First-principles data

PBEsol gives Al diffusion along the Σ5 (310)[001] symmetric tilt grain boundary in fcc Cu (remark: the same calculation in r2SCAN missed its lab check) a Q = E_f + Em along [001] (E_f = 0 if no defect must form) of 0.94 eV.
RPBE gives Mo self-diffusion along the Σ13 (510)[001] symmetric tilt grain boundary in bcc Mo (remark: the same calculation in r2SCAN missed its lab check) a Q = E_f + Em along [001] (E_f = 0 if no defect must form) of 1.80 eV.
RPBE gives Rh self-diffusion along the Σ5 (001) twist grain boundary in fcc Rh (remark: the same calculation in r2SCAN missed its lab check) a Q = E_f + Em along [310] (E_f = 0 if no defect must form) of 1.51 eV and a Q = E_f + Em along [-130] (E_f = 0 if no defect must form) of 1.52 eV.
RPBE gives grain boundary diffusion of Ag along the Σ7 (321)[-111] symmetric tilt boundary in fcc Au (remark: the same calculation in r2SCAN missed its lab check) a Q = E_f + Em along [-111] (E_f = 0 if no defect must form) of 0.61 eV and a Q = E_f + Em along [1-45] (E_f = 0 if no defect must form) of 0.66 eV.
RPBE predicts that Al self-diffusion along the Σ11 (113)[1-10] symmetric tilt grain boundary in fcc Al (remark: the same calculation in r2SCAN missed its lab check) has a Q = E_f + Em along [1-10] (E_f = 0 if no defect must form) of 0.77 eV and a Q = E_f + Em along [33-2] (E_f = 0 if no defect must form) of 1.12 eV.
RPBE predicts that Mn diffusion along the coincidence interface of Cu(111) with Ti-terminated TiN(111) (matched at 4:3 surface cells, rotated by 30°, TiN strained by -2.4% and -2.4%) (remark: the same calculation in r2SCAN missed its lab check; an idealized interface) has a Q = E_f + Em along [-101] (E_f = 0 if no defect must form) of 1.28 eV and a Q = E_f + Em along [1-21] (E_f = 0 if no defect must form) of 1.28 eV.
PBEsol predicts that C diffusion along the Σ9 (114)[1-10] symmetric tilt grain boundary in bcc W (remark: the same calculation in r2SCAN missed its lab check) has a Q = E_f + Em along [1-10] (E_f = 0 if no defect must form) of 1.82 eV, a Q = E_f + Em along [22-1] (E_f = 0 if no defect must form) of 3.83 eV, a minimum activation energy over directions, referenced to bulk diffusion of 0.25 eV and a ΔQ + E_seg for the direction of lowest activation energy, with ΔQ = Qgb − Q_bulk of -2.93 eV.
PBEsol predicts that Ru self-diffusion along the coincidence interface of Ru(0001) with Ti(0001) (commensurate 16:13 supercell, rotated 13.9°, with Ti strained 2.2%/2.2%) (remark: the same calculation in r2SCAN missed its lab check; an idealized interface; metastable, as the host can rebuild around the defect) has a Q = E_f + Em along [2-1-10] (E_f = 0 if no defect must form) of 0.76 eV, a Q = E_f + Em along [01-10] (E_f = 0 if no defect must form) of 0.76 eV and a minimum activation energy over directions, referenced to bulk diffusion of -4.80 eV.